With HSE06 (relaxed in HSE06), we obtain for O_i defect in amorphous In-Ga-Zn oxide, cation ratio In:Ga:Zn = 1:4:1 (peroxo species when q = 0, r(O–Ga) = 1.95, 2.09 Å and, for the partner atom, r(O′–Ga) = 1.92, 1.96 Å) (remark: a learned potential made the glass; not checked against measurements, and a related check on crystals missed; one site in one model) an effective correlation energy U of -0.34 eV. With DD-PBE0, we obtain for N_O in amorphous In-Ga-Zn-O (In:Ga:Zn = 1:1:2) (mean value over the sites) (remark: a learned potential made the glass; not checked against measurements, and a related check on crystals missed; a single hole may be bound too weakly) an effective correlation energy U of 0.08 eV. With TASK, we obtain for interstitial H near the a-HfO$_{2}$/a-In$_{3}$GaZn$_{2}$O$_{8}$ interface (site in a-In$_{3}$GaZn$_{2}$O$_{8}$ at 3.0 Å from interface no. 1, bound to 1 O in the +1 state and to 1 Ga plus 1 In in the -1 state) (remark: one site in one model; the same calculation in HSE06 missed its lab check) an effective correlation energy U (negative for negative-U behavior), charge state 0 of -4.10 eV. With TASK, we obtain for V_N defect in the interface region of Al$_{2}$O$_{3}$ on GaN(0001) (1.5 Å into GaN from interface 1, Ga-polarity (0001) face of GaN touching Al$_{2}$O$_{3}$, 4 bonds to Ga) (remark: one site in one model; the defect moves or rebonds away from this site; includes a wider rearrangement of the stack; the same calculation in HSE06 missed its lab check) an effective correlation energy U (negative for negative-U behavior), charge state +1 of 2.81 eV and an effective correlation energy U (negative for negative-U behavior), charge state 0 of -1.10 eV. Calculations on interstitial H in the SiO$_{2}$/Si(110) interface region (7.7 Å into Si from interface 1, 2 Si bonds at q = +1, 1 Si bonds at q = -1) with HSE (remark: one site in one model; this method missed its lab check) yield an effective correlation energy U (negative for negative-U behavior), charge state 0 of -0.35 eV. With HSE, we obtain for O_i defect in amorphous In-Ga-Zn oxide, cation ratio In:Ga:Zn = 1:2:1 (at a site where it rests at charge 0 as a peroxide ion, with O bonded to In at 2.14 Å, In at 2.20 Å, and O bonded to Zn at 2.01 Å, Zn at 2.21 Å, In at 2.25 Å) (remark: a learned potential made the glass; not checked against measurements, and a related check on crystals missed; a single hole may be bound too weakly; one site in one model) an effective correlation energy U of -1.21 eV. Calculations on the dangling bond of a carbon antisite (top-layer silicon site, bonded to three carbon atoms) near the polar-face 4H-SiC–SiO$_{2}$ interface of model 4 (interface 1 (SiO$_{2}$ on the silicon face, (0001), of 4H-SiC), 1.1 Å into the 4H-SiC) with HSE (remark: one site in one model; this method failed its lab check) yield an effective correlation energy U (negative for negative-U behavior), charge state 0 of 1.88 eV. With HSE06 (relaxed in HSE06), we obtain for interstitial O$_{2}$ in amorphous In-Zn-O (In:Zn = 1:1) (site bordering a void, geometry at charge 0: spin-triplet O$_{2}$, both O atoms without metal bonds) (remark: a learned potential made the glass; not checked against measurements, and a related check on crystals missed; one site in one model) an effective correlation energy U of -0.27 eV.